DFT results

interstitial F at the metastable form of the Σ5 (310)[001] symmetric tilt grain boundary in θ-CuAl2, 0.91 nm² per solute atom by DFT (PBEsol) (remark: not checked against measurements) -> segregation energy from an interstitial site in bulk CuAl2 (negative if bound) (most stable site) -0.68 eV
interstitial O at the coincidence interface of Al-terminated θ-CuAl2(001) with two sheets of graphene, one solute atom per 1.08 nm², matched at 3:20 surface cells, rotated by 15°, graphene strained by 3.5% and -0.4% by rev-vdW-DF2 (remark: not checked against measurements; an idealized interface, with no sites tried inside the graphene) -> segregation energy from an interstitial site in bulk CuAl2 (negative if bound) (most stable site) -0.41 eV